Simulation summary

Formula, Space group, System, Method, Peak kinetic energy of any non-PKA atom (11.9 eV recoil) [eV], Peak kinetic energy of any non-PKA atom (17.2 eV recoil) [eV], Peak kinetic energy of any non-PKA atom (24.8 eV recoil) [eV], Peak kinetic energy of any non-PKA atom (29.7 eV recoil) [eV], Peak kinetic energy of any non-PKA atom (32.6 eV recoil) [eV], Peak kinetic energy of any non-PKA atom (35.7 eV recoil) [eV]
BN, "F4̄3m, cubic", "B knock-on, struck atom bonded to 4 N, 184 atoms per cell, 0 K, momentum transfer along [-1 -0.72 0.65], 11° off the direction to a bonded atom, N lying 1.5 Å downrange at a lateral offset of 0.3 Å", r2SCAN molecular dynamics, 5.3, 8.5, 13.5, 16.6, 18.6, 20.8